DFT-r2SCAN predicts that F_O–Vac_O in hafnium silicate [I4₁/amd, no. 141] (defect charge of +1) has a mean Bader charge per atom for 2 Hf atoms lying 3.1 Å from the defect center of 2.67 e, a Bader effective charge of an individual Hf atom at a distance of 3.2 Å from the defect center of 2.75 e, a Bader effective charge of an individual O atom at a distance of 3.2 Å from the defect center of -1.48 e, a Bader effective charge of an individual Hf atom at a distance of 3.3 Å from the defect center of 2.74 e, a Bader effective charge of an individual O atom at a distance of 3.3 Å from the defect center of -1.48 e and a Bader effective charge of an individual O atom at a distance of 3.6 Å from the defect center of -1.49 e.
r2SCAN-D4//ωB97X-D3(BJ) predicts that the gas-phase ion-pair formation e⁻ + VMe2 → VMe⁺ + CH3⁻ + e⁻ (remark: not checked against measurements; a structure keeps a stray imaginary mode) has a thermochemical onset at 0 K of 9.37 eV.
PBEsol on rescaled r2SCAN geometries predicts that an unsupported Ø 0.57 nm nanowire with [100] axial orientation, made of gold [Fm-3m, no. 225] (6 atoms in one repeat length) (remark: this method missed its lab check on elements' work functions; partly reconstructed from the ideal cut; may not be converged in k-points) has a work function of 5.45 eV.
PBE0-D3(BJ) on r2SCAN+rVV10 geometries predicts that the reaction Si-O + HF → Si-F + H-O of one molecule with one Si-O bond in F-doped silicon oxide (SiOF) with 7 at.% F (amorphous Si₃₆F₈O₆₈ model) (attack on Si bonded to 1 F and 3 O, at one 1.62 Å bond chosen for a low-energy TS, the leaving O linking 2 Si at 122°) (remark: the glass is a bond-switching model) has a theoretical zone-center band gap of the bare supercell before adding the molecule of 8.41 eV and a theoretical Γ-point band gap of the supercell in the pre-reaction complex of 8.37 eV.
CCSD(T)//ωB97X-D3(BJ) predicts that gaseous AsH2I (name: iodoarsine) has a vertical IP of 9.27 eV.
r2SCAN+rVV10 gives the reaction [C7H5O2]* + MoO2Cl2 → Cl* + [C7H5O2]MoO2Cl at a full inhibitor layer of benzoic acid (bound by PhCOOH + NH2* → C7H5O2* + NH3; 4.3 per nm²) on a-Si₃N₄ with an areal density of 4.3 per nm² for NH₂ and 4.3 per nm² for NH (in-plane cell area 1.16 nm²) (remark: not checked against measurements; a higher saddle may lie on the way; its edge-sharing tetrahedra may be unusually reactive; one patch of a glass that a learned potential made; the slab has a lower form) an apparent activation energy relative to the separated reactants of 2.15 eV and an activation barrier from the adsorbed state of 2.57 eV.
ωB97X-D3(BJ) gives gaseous ZrCl2(NEt2) (name: dichloro(diethylamido)zirconium) a Hirshfeld atomic charge of Zr of 0.51 e, a least positive Hirshfeld partial charge among the chlorine atoms of -0.25 e, a maximum Cl partial atomic charge (Hirshfeld) of -0.23 e, a sum of Hirshfeld atomic charges over the diethylamido ligand of -0.03 e, a Hirshfeld Nα − Nβ for the Zr atom of 0.94 and a minimum Hirshfeld spin population on any Cl atom of 0.01.
r2SCAN+rVV10 gives one W atom on defect-free freestanding single-layer 1T-HfS₂ (remark: not checked against measurements) an Eb for penetration through the sheet, from the landing site of 2.56 eV.
DFT-r2SCAN predicts that an unsupported Ø 0.76 nm nanowire with [0001] axial orientation, made of molybdenum phosphide [P-6m2, no. 187] (longitudinal transport at 300 K, one 10-atom Mo₅P₅ unit per period) (remark: not checked against measurements; magnetic here, unlike the bulk, perhaps spuriously; functionals differ widely on its moments; another spin state competes) has a ballistic-limit conductance (chemical potential shift Δμ = -0.2 eV) of 4.17 G₀, a ballistic-limit conductance (chemical potential shift Δμ = -0.1 eV) of 3.56 G₀, a ballistic-limit conductance (chemical potential shift Δμ = +0.1 eV) of 2.59 G₀ and a ballistic-limit conductance (chemical potential shift Δμ = +0.2 eV) of 2.64 G₀.
HSE06 on r2SCAN geometries gives an O atom (bonded to 4 In; 3.89 Å from the defect) at an O vacancy (charge +2; the missing O was bonded to 3 In; nearest metals In at 2.5 Å, In at 2.7 Å, In at 2.8 Å, In at 2.9 Å and In at 3.6 Å) in am-In₂O₃ (remark: such values missed their lab check; a learned potential made the glass; the sign means little, as η is near 1) a ¹⁷O C_Q of -1.78 MHz.
r2SCAN+rVV10//rev-vdW-DF2 predicts that the ring-opening step cyclo[C(C)CCHCHCH]* -> CCHCHCHCC* on the Ru(0001) surface (remark: the same calculation in rev-vdW-DF2 missed its lab check) has an activation barrier relative to the adsorbed reactant of 0.86 eV.
scalar-relativistic Hartree-Fock gives the isolated neutral Tl–Bi diatomic system (CM-frame energies, classical scattering off the repulsive wall of the lowest electronic state found) (remark: not checked against measurements) an elastic momentum-transfer cross section Qm at 100 eV of 6.42 Å², an elastic momentum-transfer cross section Qm at 300 eV of 4.31 Å², an elastic momentum-transfer cross section Qm at 1000 eV of 2.57 Å² and an elastic momentum-transfer cross section Qm at 3000 eV of 1.47 Å².
LDA on r2SCAN+rVV10 geometries gives an isolated ZnO(0001) slab of 4 cation planes built from the P6_3mc wurtzite phase ((2×2) surface cell, OH⁻ on the positive face and H⁺ on the negative face, 2 of each added per 36 Å²) (remark: not checked against measurements; rough, as the bare film leaves this phase) a H₂O adsorption energy per pair of charges placed on the faces, relative to the clean slab (negative if exothermic) of -1.431 eV.
DFT-HSE06 predicts that wurtzite AlN with Cr on 25% of the cation sites (stress-free, one quasi-random Al36Cr12N48 cell) (remark: not checked against measurements) has a lattice parameter a of 3.168 Å and a lattice constant c of 4.896 Å.
binary-encounter-Bethe (BEB) theory on Hartree-Fock orbitals with an ωB97M-V threshold predicts that gaseous OsBr2 (name: osmium dibromide) (remark: not checked against measurements; Hartree-Fock's electronic state may differ from DFT's) has a k_ion (Maxwellian electrons, kBT = 2 eV) of 3.5e-16 m³/s, a k_ion (Maxwellian electrons, kBT = 3 eV) of 3e-15 m³/s, a k_ion (Maxwellian electrons, kBT = 5 eV) of 2e-14 m³/s and a k_ion (Maxwellian electrons, kBT = 10 eV) of 9.6e-14 m³/s.
one-shot HSE06 on r2SCAN+rVV10 orbitals and geometries predicts that an M-phase (P21/c) ZrO₂ (111) film with 5 layers of metal ions and vacuum on both sides (1 O replaced by 2 F apiece on each surface per 49 Å² cell) (remark: not checked against measurements) has a γ_surf (mean of both faces, relative to the crystal and free HF and H2O at 0 K) of 0.5 J/m², a relative energy (references: monoclinic P21/c bulk, free HF and free H₂O, 0 K) of 166.7 meV per cation, an energy of the exchange reaction between the bare film and HF, evolving H₂O, per O replaced by 2 F (negative if exothermic) of -2.164 eV and an ionization potential change ΔI compared with the bare slab (bulk valence band top to vacuum level, both faces averaged) of 0.72 eV.
G0W0@r2SCAN + r2SCAN relaxation energies predicts that S_O in α-gallium oxide [R-3c, no. 167] (remark: an unsure finite-size correction; the host's gap may be too narrow; not converged with the cell's size; not checked against measurements) has an ε(6+/5+) − Ev of 1.44 eV.
DFT-HSE06 predicts that substitutional defect Nb_W in an unsupported 2H-WTe₂ sheet one monolayer thick (remark: depends on the cell's size; not checked against measurements) has a zero-charge formation energy from bcc Nb and bcc W metals of -1.21 eV.
scalar-relativistic r2SCAN gives the isolated neutral Ga–Sr diatomic system (projectile: Sr, target: Ga at rest, energy: lab frame, scattering: classical, potential: repulsive part, state: lowest found) (remark: not checked against measurements) a cross-section for nuclear stopping at an energy of 226 eV of 479 eV Å², a cross-section for nuclear stopping at an energy of 677 eV of 861 eV Å², a cross-section for nuclear stopping at an energy of 2257 eV of 1570 eV Å² and a cross-section for nuclear stopping at an energy of 6770 eV of 2480 eV Å².
HSE06 on r2SCAN+rVV10 geometries gives polar Pca2₁ orthorhombic Hf₀.₅Zr₀.₅O₂ ((011) film, +3% epitaxial strain, one Hf₁₆Zr₁₆O₆₄ SQS supercell) (remark: not checked against measurements) a theoretical band gap Eg of 5.7 eV.
scalar-relativistic PBE0 predicts that the isolated neutral Cl–Bi diatomic system (head-on approach along the lowest potential curve found, at the stated c.m. energy) (remark: not checked against measurements) has a minimum approach distance at an energy of 300 eV of 0.876 Å, a minimum approach distance at an energy of 1000 eV of 0.628 Å and a minimum approach distance at an energy of 3000 eV of 0.4375 Å.
RPBE//rev-vdW-DF2 predicts that the pentatitanium trisilicide (10-10) surface [P6₃/mcm, no. 193] (outer planes as cut: Si2/Si2/Ti2/Ti2 at depths of 0.0/1.4/1.8/2.3 Å) (remark: not checked against measurements) has a γ_surf (at mid-range chemical potentials) of 3.3 J/m².
LAK on r2SCAN geometries gives an O atom (bonded to 1 In, 2 Ga and 1 Zn; to 1 In, 1 Ga and 1 Zn without the defect; 3.20 Å from the defect) at an O vacancy (charge 0; the missing O was bonded to 1 In, 1 Ga and 2 Zn; nearest metals Zn at 1.7 Å, Zn at 1.7 Å, Ga at 1.7 Å, In at 2.4 Å and In at 3.4 Å) in amorphous InGaZnO₄ cooled from the melt at 270 K/ps (remark: such values missed their lab check; a learned potential made the glass; includes a lasting rearrangement of the glass) a ¹⁷O C_Q of 2.65 MHz.
RPA@PBEsol//r2SCAN+rVV10 predicts that clean InP(110) with adsorbed H₂O (molecular adsorption, coverage 0.68 nm⁻²) (remark: this method missed its lab check) has an E_slab+ads − E_slab − E_ads,free of -0.76 eV.
harmonic transition-state theory on r2SCAN+rVV10//rev-vdW-DF2 gives the reaction TiBr4* → TiBr3* + Br* on Si-terminated C54-TiSi2(111) precovered with 8.8 Si per nm² (1.36 nm² cell) (remark: the same calculation in rev-vdW-DF2 missed its lab check on clean surfaces' barriers; may be too fast, as any rise to the separated fragments isn't counted) a 200 °C forward rate constant, log10(k/s⁻¹) of 9.5, a 300 °C forward rate constant, log10(k/s⁻¹) of 10.0, a 400 °C forward rate constant, log10(k/s⁻¹) of 10.4 and a log10 of the reaction probability per incident gas molecule at 300 °C of -1.1.
ωB97M-V//ωB97X-D3(BJ) predicts that the gas-phase dissociation La(CF3)2⁻ (rearranged) → La(CF3)⁻ (rearranged) + CF3 (remark: not checked against measurements; far from the other functionals) has a 0 K dissociation energy of 3.93 eV.
B2GP-PLYP-D3(BJ)//ωB97X-D3(BJ) gives gaseous Ru(NH3) (name: ammineruthenium) (remark: the triplet is spin-contaminated, so the true gap may differ much; a ground state's spin is unsure) a spin-state splitting E_triplet − E_quintet (no ZPE) of 0.05 eV.
r2SCAN+rVV10//rev-vdW-DF2 predicts that the reaction Al(CH3CH(CH2)CH3)(CH2CHCH2)* → Al(CH3CH(CH2)CH3)* + CH2CHCH2* on Al/Ni-terminated NiAl(110) (remark: this method puts whole depositions too far uphill) has an energy change of the surface reaction, each species adsorbed on its own of -0.04 eV.
ωB97M-V//ωB97X-D3(BJ) predicts that the gas-phase ion-pair formation e⁻ + Mg(OH)(OMe) → Mg(OH)⁺ + OCH3⁻ + e⁻ (remark: not checked against measurements) has a thermochemical onset at 0 K of 9.93 eV.
PBEsol + Boltzmann transport with a constant mean free path gives Sr4In2N [I41/amd] (r2SCAN structure) (remark: not checked against measurements) a three-axis-averaged transverse orbital Δρ/ρ(0) at Bℓ = 100 T nm (ℓ the mean free path) of 4.3 %, a three-axis-averaged transverse orbital Δρ/ρ(0) at Bℓ = 1000 T nm (ℓ the mean free path) of 120 %, an ordinary (orbital) longitudinal magnetoresistance averaged over three axes at a field–mean-free-path product of 100 T nm of 1.1 % and an ordinary (orbital) longitudinal magnetoresistance averaged over three axes at a field–mean-free-path product of 1000 T nm of 9.1 %.
DFT (LDA) predicts that a (001) SrTiO₃/BaZrO₃ perovskite SL (2 and 2 cation planes in turn, stress-free, space group Pc, pseudocubic axes a ≤ b) (remark: not checked against measurements; omits the quantum motion that keeps real SrTiO3 non-polar) has an average Ti polar off-centering along a of 0.145 Å, a b component of the average Ti polar displacement of 0.145 Å and an average polar displacement of Ti along c of 0.047 Å.
ωB97M-V//ωB97X-D3(BJ) gives the reaction TeH(SiH₃)⁺(g) → TeH(g) + SiH₃⁺(g) (remark: not checked against measurements) a 0 K dissociation energy of 2.12 eV.